Computed values

Crystal; Space group; System; Theory; Remark; Solution energy E_sol excluding zero-point energy [eV]; ZPE-corrected solution energy (ZPE from r2SCAN) [eV]
Ta2N; P-31m; interstitial H, most stable site, H taken from H2 gas; PBEsol on rescaled r2SCAN geometries; not checked against measurements; 0.05; 0.06